DFT results

compound; symmetry; case; functional; result
α-Zr; P63/mmc; -; DFT (PBEsol); mean density of states in a window of roughly ±0.4 eV centred on EF 1.089 states/eV per atom
epsilon-H2Ti; I4/mmm; -; DFT (PBE); mean density of states in a window of roughly ±0.4 eV centred on EF 0.392 states/eV per atom
Ba3BiSbSr; Imm2; 1/1 superlattice; DFT (PBE); mean density of states in a window of roughly ±0.4 eV centred on EF 0.527 states/eV per atom
MoN4WZr2; P-6m2; 3/3 superlattice; DFT (PBE); mean density of states in a window of roughly ±0.4 eV centred on EF 0.418 states/eV per atom
CMoNTi2W; Pmm2; 2/2 superlattice; AM05; mean density of states in a window of roughly ±0.4 eV centred on EF 0.706 states/eV per atom
GePt2Ru2Si3; Pm; -; rSCAN; mean density of states in a window of roughly ±0.4 eV centred on EF 0.192 states/eV per atom
CHfW; P3m1; -; DFT (r2SCAN); mean density of states in a window of roughly ±0.4 eV centred on EF 0.328 states/eV per atom
CaIn2; Fd-3m; -; r2SCAN+rVV10; mean density of states in a window of roughly ±0.4 eV centred on EF 0.448 states/eV per atom
PbS4SnTa2; P-3m1; 1/1 superlattice; DFT (PBE); mean density of states in a window of roughly ±0.4 eV centred on EF 0.295 states/eV per atom
AlInMnNi; P4/mmm; 4/4 superlattice; DFT (PBE); "mean density of states in a window of roughly ±0.4 eV centred on EF 0.578 states/eV per atom; spin polarization P close to the Fermi level -9.53 %; maximum local spin moment 3.146 μ_B"
GaHf2Pt; Pmmm; -; DFT (r2SCAN); mean density of states in a window of roughly ±0.4 eV centred on EF 0.751 states/eV per atom
GeSiSn2; P2/c; 2/2 superlattice; PW91; mean density of states in a window of roughly ±0.4 eV centred on EF 0.189 states/eV per atom